Calculated properties

[r²SCAN+U] FeV2SbO8 [Cmmm]: energy above the lowest-energy combination of other phases = 4 meV/atom
[r2SCAN meta-GGA] NiZr2NbTe6 [P-1]: energy above the lowest-energy combination of other phases = 41 meV/atom, D(E_F) = 0.37 per eV per atom
[r2SCAN meta-GGA] Hf3Nb2Ga3B [P63/mcm]: energy above the lowest-energy combination of other phases = 17 meV/atom, D(E_F) = 0.72 per eV per atom
[r²SCAN+rVV10] BaLaTl2 [Fm-3m]: energy above the lowest-energy combination of other phases = 82 meV/atom
[r²SCAN+U] KCrCl2 [I4/mcm]: energy above the lowest-energy combination of other phases = 269 meV/atom
[r2SCAN meta-GGA] LiRu4ZnP4 [I4mm]: energy above the lowest-energy combination of other phases = 65 meV/atom, D(E_F) = 0.27 per eV per atom
[r2SCAN meta-GGA] P2TeO7 [Cc]: energy above the lowest-energy combination of other phases = 11 meV/atom
[r²SCAN+rVV10] Nb2V2O7F5 [P1]: energy above the lowest-energy combination of other phases = 43 meV/atom
[r2SCAN meta-GGA] Mn9Be5Si13 [I4mm]: energy above the lowest-energy combination of other phases = 3 meV/atom, atomization energy per atom = 4.30 eV/atom, D(E_F) = 0.24 per eV per atom
[r²SCAN+rVV10] lithium zinc thiophosphate [P-42c]: energy above the lowest-energy combination of other phases = 9 meV/atom
[r2SCAN meta-GGA] HgZrF6 [I4122]: energy above the lowest-energy combination of other phases = 49 meV/atom
[r²SCAN+rVV10] zinc aluminum sulfide [Pc]: energy above the lowest-energy combination of other phases = 26 meV/atom
[r2SCAN meta-GGA] Ru2FeGa [Fm-3m]: energy above the lowest-energy combination of other phases = -39 meV/atom, D(E_F) = 0.65 per eV per atom
[r²SCAN+U] Na2CuNiO4 [P2/m]: energy above the lowest-energy combination of other phases = 41 meV/atom
[r²SCAN+rVV10] ordered LiIn0.5Al0.5S2 [I-4]: energy above the lowest-energy combination of other phases = 1 meV/atom
[r²SCAN+rVV10] Cs2CaScI6 [P-6m2]: energy above the lowest-energy combination of other phases = 10 meV/atom
[r²SCAN+U+rVV10] Mn6Ge11O28 [P-1]: energy above the lowest-energy combination of other phases = 52 meV/atom
[r²SCAN+rVV10] YIn3Cl6 [P21]: energy above the lowest-energy combination of other phases = 33 meV/atom
[r2SCAN meta-GGA] LiBO2 [P3121]: energy above the lowest-energy combination of other phases = 132 meV/atom
[r²SCAN+U] MnFe2TcO6 [Pc]: energy above the lowest-energy combination of other phases = 31 meV/atom